According to r²SCAN, NaBa3PaO6 (R-3c) has a root-mean-square displacement of sodium along the c axis at 298 K of 0.093 angstrom, an rms thermal displacement of Na atoms normal to the c axis at 298 K of 0.148 angstrom, a root-mean-square displacement of barium along the c axis at 298 K of 0.089 angstrom, an rms thermal displacement of Ba atoms normal to the c axis at 298 K of 0.091 angstrom, a root-mean-square displacement of protactinium along the c axis at 298 K of 0.068 angstrom and an rms thermal displacement of Pa atoms normal to the c axis at 298 K of 0.070 angstrom.
At the r2SCAN + SOC level, hole transport in Fe3C-type Pt₃Si (remark: The undoped crystal's own electrons and holes change the coefficient by 10 μV/K or more up to 10²¹ per cm³ at 300 K, up to 10²¹ at 600 K and up to 10²¹ at 900 K, and the second set's often at heavier doping and lower temperature too. Those values hang on the overlap, and on giving electrons and holes the same relaxation time) shows a thermoelectric power (TEP) at room temperature with doping of 1e+18 per cubic centimetre of 4 μV/K, a thermoelectric power (TEP) at room temperature with doping of 1e+19 per cubic centimetre of 4 μV/K, a thermoelectric power (TEP) at room temperature with doping of 1e+20 per cubic centimetre of 5 μV/K and a thermoelectric power (TEP) at room temperature with doping of 1e+21 per cubic centimetre of 16 μV/K.
At the r²SCAN level, ScNbCo₂Bi₂ (Pmn2₁, no. 31) (calculated at 300 K) shows a cubic anharmonic force as a percentage of the harmonic force at classical thermal displacements of 13, a 4ph percentage of the scattering rate of heat-carrying modes of 4 and a percent of lattice heat conduction due to interband phonon tunneling of 1.
At the HSE06 level, Ba₃SiS₅ (Pnma, no. 62) shows an electronic dielectric constant of 4.66, an index of refraction (n) of 2.16, a birefringence of 0.023, a below-bandgap Fresnel reflectance of 0.134 and an electronic polarisability of 31.7 Å³ per formula unit.
At the r²SCAN level, YBiO₃ (R3c, no. 161) shows a piezoelectric stress coefficient e33 maximized over crystal orientation of 3.87 C/m², an effective d33 along the optimum direction of 93.4 pC/N, a largest shear piezoelectric strain coefficient of 169 pC/N, a magnitude of the hydrostatic piezoelectric coefficient dh of 54.5 pC/N, a longitudinal g_max of 166 mV m/N and a max. coupling kt² of 51.1 %.
At the r²SCAN level, topaz (Al₂SiO₄F₂) shows an ω_max of 1052 cm⁻¹, a zone-center wavenumber νLO of the highest longitudinal mode of 1052 cm⁻¹, an average phonon frequency of 499 cm⁻¹, a Debye temperature from the first moment of the phonon density of states of 958 K, a width of the largest phonon bandgap of 132 cm⁻¹ and a vibrational zero-point energy of 92.8 meV per atom.
According to r²SCAN, Sr₃(BO₃)P (P6₃/mmc, no. 194) has a per-axis rms displacement of Sr atoms from equilibrium at 0 K of 0.042 angstrom, a per-axis rms displacement of B atoms from equilibrium at 0 K of 0.053 angstrom, a per-axis rms displacement of P atoms from equilibrium at 0 K of 0.056 angstrom and a per-axis rms displacement of O atoms from equilibrium at 0 K of 0.059 angstrom.
At the r2SCAN + SOC level, Cd₅ZnO₆ (C2/m, no. 12) (remark: The undoped crystal's own electrons and holes change the coefficient by 10 μV/K or more up to 10¹⁹ per cm³ at 300 K, up to 10²⁰ at 600 K and up to 10²⁰ at 900 K, and the second set's often at heavier doping and lower temperature too. Those values, of which some even have their sign reversed, hang on the gap, and on giving electrons and holes the same relaxation time. r2SCAN usually makes a gap too narrow. HSE06 gives these bands a gap of 1.02 eV) shows a thermoelectric power of the undoped crystal along its lowest-resistivity direction at room temperature of -134 μV/K, a thermoelectric power of the undoped crystal along its lowest-resistivity direction at 600 K of -56 μV/K, a thermoelectric power of the undoped crystal along its lowest-resistivity direction at 900 K of -38 μV/K, a S (undoped, second-best conducting axis, 300 K) of -183 μV/K, a S (undoped, second-best conducting axis, 600 K) of -79 μV/K and a S (undoped, second-best conducting axis, 900 K) of -58 μV/K.
At the r2SCAN+rVV10 level, TlAgUSe₃ (Cmcm, no. 63) shows an ω_max of 195 cm⁻¹.
At the r2SCAN and r2SCAN+rVV10 level, Na2Hf(OH)6 (R-3) (remark: has imaginary modes) shows an electronic dielectric constant of 2.60, an index of refraction (n) of 1.61, a birefringence of 0.020, a below-bandgap Fresnel reflectance of 0.055, an electronic polarisability of 11.7 Å³ per formula unit and a highest LO frequency of the IR-active modes of 3802 cm⁻¹.
According to HSE06 + SOC, hexagonal Na₃Sb (P6₃/mmc, no. 194) has an intrinsic conductivity per unit relaxation time (σ/τ) at T = 600 K of 0.00097 ×10¹⁸ per Ω m s and an intrinsic conductivity per unit relaxation time (σ/τ) at T = 900 K of 0.030 ×10¹⁸ per Ω m s.
According to HSE06 + SOC, electron carriers in Sr₃Al₃Ge₂SbO₁₄ (P321, no. 150) has a thermoelectric power (TEP) at 600 K with doping of 1e+18 per cubic centimetre of -475 μV/K, a thermoelectric power (TEP) at 600 K with doping of 1e+19 per cubic centimetre of -280 μV/K and a thermoelectric power (TEP) at 600 K with doping of 1e+20 per cubic centimetre of -112 μV/K.